{"formula": "NbNaK2Se4", "case": "thin film exposing the (100) face, thickness: approx. 12 Å, indexing: ordered cell, substitution: S for outermost Se", "xc": "HISS+SOC", "E_vac − E_VBM [eV]": 6.31}
{"formula": "PdRb2F6(111) surface", "sg": "Fm-3m", "case": "19.8 Å thick", "xc": "sX-LDA", "E_vac − E_VBM [eV]": 9.86}
{"formula": "LaO2", "sg": "C2/m", "case": "(010) surface, 8.2 Å film", "xc": "DFT (PBEsol)", "E_vac − E_VBM [eV]": 3.70}
{"formula": "ordered Mg0.5Zn0.5O(100) surface", "sg": "Pna2_1", "case": "14.1 Å thick", "xc": "hybrid DFT (HSE06)", "E_vac − E_VBM [eV]": 6.56}
{"formula": "MgCuP", "sg": "P63mc", "case": "(11-20) surface, 5.9 Å film", "xc": "r²SCAN+rVV10", "remark": "doubtful: the cells may differ in a second way, such as a distortion that only some of them made, so their differences needn't come from the stated change", "E_vac − E_VBM [eV]": 4.83}
{"formula": "InNa4Br5(001) surface", "sg": "I4/m", "case": "12.2 Å thick", "xc": "hybrid DFT (HSE06)", "E_vac − E_VBM [eV]": 5.62}
{"formula": "MnCO3", "sg": "P2/c", "case": "(010) surface, 14.3 Å film", "xc": "r²SCAN+rVV10", "remark": "not the ground state", "E_vac − E_VBM [eV]": 5.54}
{"formula": "Rb4SeTe", "sg": "R-3m", "case": "(11-20) surface, 8.7 Å film", "xc": "DFT (PBEsol)", "E_vac − E_VBM [eV]": 3.55}